| Compound | Space group | Functional | Real part of the refractive index | Refractive index anisotropy (Δn) | experiment |
|---|---|---|---|---|---|
| cerussite (PbCO3) | Pnma | r2SCAN, of the electrons alone, at long wavelengths | 1.961 | 0.269 | refractive index 2.08 (cerussite, at 589 nm, single value), size of the birefringence 0.274 (cerussite, single crystal, natural gem mineral) |
| Nd2O5Se2Ti2 | No. 12 | r2SCAN, of the electrons alone, at long wavelengths | 2.271 | 0.227 | - |